Computed values

When goslarite (ZnSO4·7H2O) is calculated with revTPSS, the elastic stiffness constant C33 is 32.6 GPa, the elastic stiffness constant C44 is 11.0 GPa and the elastic stiffness constant C66 is 17.8 GPa. When zircon-type ZrSiO4 is calculated with r2SCAN, the bulk modulus K is 226 GPa. When ZrSiO4 (I41/amd) is measured, the bulk modulus is 227 GPa (zircon, single crystal, 298 K, assumed K' of 6.5; data considered anomalous, high-pressure X-ray diffraction).